* hexagonal Zr6CoAu2 (P-62m, no. 189): r2SCAN colour CIELAB (L*) 80, colour CIELAB (a*) 0.00, colour CIELAB (b*) 3, colour CIELAB (C*) 3
* tetragonal Sr2Au3Ga4Al (P-4m2, no. 115): r2SCAN resistivity times mean free path along worst axis 26.5 ×10⁻¹⁶ Ω m²
* orthorhombic Zr2MoGe6 (C222, no. 21): r2SCAN elastic constant (C11) 259 GPa, elastic constant (C12) 65.5 GPa, elastic constant (C13) 54.9 GPa, elastic constant (C22) 246 GPa, elastic constant (C23) 64.9 GPa, elastic constant (C33) 349 GPa
* tetragonal Li2PdH4 (I4/mmm, no. 139): r2SCAN r2SCAN gap without the coupling 1.67 eV
* Au4InSnSb2 (I4/mmm): r2SCAN formation energy -0.1 eV per atom
* triclinic AgCo2F6 (P-1, no. 2): r²SCAN+U shear modulus 22.7 GPa, Young's modulus 62.0 GPa, Poisson ratio 0.37, density 4.91 g/cm³, hydrostatic bulk modulus 69.8 GPa, universal anisotropy index 0.97
* cubic Mg2Zn11 (Pm-3, no. 200): r2SCAN states at the Fermi level per eV per atom of its element (Zn 3d) 0.005
* MgZrNi10 (Pmmm): r2SCAN magnetic moment 0.3 μB per atom
* hexagonal Ni2SnGe (P-6m2, no. 187): r2SCAN field gradient Vzz (Ge) 5.20 ×10²¹ V/m², field gradient's asymmetry (Ge) 0.00, quadrupole coupling size (Ge) 24.6 MHz, highest NQR line (Ge) 4.11 MHz
* monoclinic YMg2Au2 (P21/m, no. 11): r2SCAN nearest neighbours (Mg–Au) 2.67 Å, nearest neighbours (Y–Au) 2.99 Å
* VAl (Cmmm): r2SCAN reflectance (450 nm) 53 %, reflectance (550 nm) 54 %, reflectance (633 nm) 54 %, reflectance (650 nm) 55 %
* monoclinic InCrS2 (Cm, no. 8): r2SCAN hole density of states mass 3.4 m_e, effective density of valence states at 300 K 1.6e+20 per cm³, distance to the next valence band of its spin 0.15 eV
* PrBi2O4Cl (P4/mmm): r2SCAN (remark: 4f levels left out) gap slope with pressure -23.3 meV/GPa, calculated gap slope with log volume 1.53 eV, calculated least direct gap slope with log volume 2.63 eV, hydrostatic bulk modulus 65.5 GPa
* RbOH (Cmc21): HSE06 calculated band gap 5.3 eV
* LaFe6Sn6 (P6/mmm): r2SCAN mean Bader basin volume (La) 20.6 Å³, mean Bader basin volume (Fe) 14.1 Å³, mean Bader basin volume (Sn) 22.1 Å³
* cubic Ra2CdWO6 (Fm-3m, no. 225): r²SCAN shifted to the HSE06 gap refractive index at long wavelengths 2.11, electronic permittivity 4.45, refractive index at 589 nm 2.16, Abbe number 29, onset of direct absorption at 1 per μm 4.87 eV, calculated onset above band gap 0.28 eV
* Mg2Rh5AlB2 (P4/mbm): r2SCAN permittivity at 633 nm (ε1) 0.85, permittivity at 633 nm (ε2) 15
* BaCa4Mg5 (P4/mmm): r2SCAN volume 33 Å³ per atom
* CaNi3Sn2 (P63/mmc): r2SCAN permittivity at 633 nm (ε1) -2.9, permittivity at 633 nm (ε2) 11
* tetragonal Nb5VW2 (I4/mmm, no. 139): r2SCAN resistivity times mean free path along worst axis 8.94 ×10⁻¹⁶ Ω m²
* orthorhombic Ba2MgZrSe5 (Cmc21, no. 36): r²SCAN+rVV10 shear modulus 22.7 GPa, Young's modulus 57.7 GPa, Poisson ratio 0.27, density 5.10 g/cm³, hydrostatic bulk modulus 40.8 GPa, universal anisotropy index 0.44
* monoclinic C6H6CoN8O4 (C2/c, no. 15): r²SCAN+rVV10 mean Bader basin volume (Co) 9.1 Å³, mean Bader basin volume (C) 7.2 Å³, mean Bader basin volume (O) 14.8 Å³, mean Bader basin volume (N) 11.9 Å³, mean Bader basin volume (H) 4.8 Å³
* monoclinic Cu2AgAu6 (C2/m, no. 12): r2SCAN elastic constant (C46) 0.7 GPa
* monoclinic Rb3CeHo2S6 (C2/m, no. 12): r²SCAN+rVV10 site moments without the 4f moments of Ho (Ce) 0.99 μB
* monoclinic RuHCl5 (C2/c, no. 15), Mössbauer hyperfine parameters of 99Ru: r²SCAN+rVV10 isomer shift against Ru metal (Ru) -0.41 mm/s, quadrupole coupling (Ru) 0.39 mm/s, field gradient Vzz (Ru) 4.99 ×10²¹ V/m², field gradient's asymmetry (Ru) 0.52
* orthorhombic ZrCr2CP (Cmcm, no. 63): r2SCAN elastic constant (C11) 303 GPa, elastic constant (C12) 139 GPa, elastic constant (C13) 135 GPa, elastic constant (C22) 295 GPa, elastic constant (C23) 100 GPa, elastic constant (C33) 359 GPa
* orthorhombic MgInGa2 (Pmmn, no. 59): r2SCAN electrons per atom (filled shells, In 5s) 1.3, band centre from the Fermi level (filled shells, In 5s) -4.51 eV, electrons per atom (filled shells, In 5p) 1.7, band centre from the Fermi level (filled shells, In 5p) -3.98 eV, electrons per atom (filled shells, Ga 4s) 1.4, band centre from the Fermi level (filled shells, Ga 4s) -5.63 eV
* tetragonal TaPt12Al3 (P4/mmm, no. 123): r2SCAN volume 15 Å³ per atom
* tetragonal V4W3Fe (P4/mmm, no. 123): r2SCAN mean Bader charge (V) 0.75 e, mean Bader charge (W) -0.76 e, mean Bader charge (Fe) -0.72 e
* MgPd14As (Amm2): r2SCAN electrons per atom (filled shells, Pd 4d) 9.3, band centre from the Fermi level (filled shells, Pd 4d) -2.53 eV, electrons per atom (filled shells, As 4s) 1.7, band centre from the Fermi level (filled shells, As 4s) -11.80 eV, electrons per atom (filled shells, As 4p) 3.4, band centre from the Fermi level (filled shells, As 4p) -4.96 eV
* orthorhombic CaCuO2 (Pnma, no. 62): r²SCAN+U largest spin moment within a sphere 0.61 μB, mean spin splitting in the top 1 eV of filled states 0.023 eV, mean spin splitting in the bottom 1 eV of empty states 0.007 eV, best other order less best altermagnet 0.8 meV per magnetic atom; vs experimental value: CaCuO2 (P4/mmm): ordered moment 0.51 μB (for Cu)
* LaCdPO (R-3m): r2SCAN volume 20 Å³ per atom